Computed values

RPBE//rev-vdW-DF2 predicts that atomic I adsorbed on Si-terminated NbSi2(10-12) precovered with 5.2 I per nm² (1.53 nm² cell) (remark: the same calculation in rev-vdW-DF2 missed its lab check on clean surfaces) has an adsorption energy (negative if bound) of -1.93 eV and a change in adsorption energy from the clean surface (positive if weaker) of 0.33 eV.